First-principles data

We ran rev-vdW-DF2 on Ge2Bi2S5 (P3m1, No. 156) (P3m1 ordering, 21% unlike pairs) and found that its energy relative to the P-3m1 order with 29% unlike pairs is 48.83 meV/atom.